Computed values

* AgGa5S8 (space group P-4, no. 81): r²SCAN, on the structure from HSE06, of the electrons alone, at long wavelengths index of refraction computed with r²SCAN 2.452, birefringence calculated with r²SCAN 0.035
* CaTe2O5 (space group P21/c): r2SCAN meta-GGA heat of formation -1.76 eV atom⁻¹
* MgHgSi2P4 (space group I-4, no. 82): r²SCAN's bands fitted to HSE06's (with spin-orbit coupling) band-gap energy of the bands employed, from HSE06 with spin-orbit coupling (SOC) 2.20 eV
* ZnInAlSe4 (space group I-4, no. 82): r2SCAN meta-GGA V/N 26.0 Å^3/atom